DFT results

## Sc₂BiTe in P6₃/mmc, No. 194
r2SCAN+rVV10 results
shear modulus: 39 GPa
Young's modulus: 99 GPa

## InTe₅ in Cm, No. 8
r2SCAN+rVV10 results
shear modulus: 5 GPa
Young's modulus: 15 GPa

## Hf₂Ag in I4/mmm, No. 139
r²SCAN results
shear modulus: 58 GPa
Young's modulus: 150 GPa

## Ge2Te3 in P1
r2SCAN+D4 results
shear modulus: 7 GPa
Young's modulus: 18 GPa

## ZnTiNb₂O₈ in C2/c, No. 15
r2SCAN+rVV10 results
shear modulus: 72 GPa
Young's modulus: 192 GPa

## Pr2MnTiO6 in P21/c
r2SCAN+U results
shear modulus: 73 GPa
Young's modulus: 192 GPa

## NdSBr in P2₁/c, No. 14
r2SCAN+rVV10 results
shear modulus: 22 GPa
Young's modulus: 56 GPa

## trinickel diarsenide in Ibam, No. 72
r²SCAN results
shear modulus: 58 GPa
Young's modulus: 154 GPa